Calculated properties

We ran HSE06 on Tb2GeCl2 [P-3m1] (remark: 4f levels left out) and found that its theoretical smallest valence-to-conduction band separation at the same k-point is 0.89 eV.